α-cristobalite SiO2(101) with a single-silanol density of 4.9 nm⁻², band of the Si-O stretch of OH bonded to Si (mixed with the bend of OH bonded to Si; motion of the slab's own bonds; the lower in wavenumber of 2 such; one mode per cell) at the reacting site after the step Hf-O-H* + ZrCl4 → Hf-O-ZrCl3* + HCl (earlier: HfCl4 binds at O-H and loses Cl as HCl, then H2O replaces the grafted group's Cl with OH, releasing HCl (three times)), simulation cell of 1.6 nm² by r2SCAN+rVV10 (remark: not checked against measurements; the product may have lower forms) -> absolute IR intensity A per cell (E-field perpendicular to the surface) 2.1 km/mol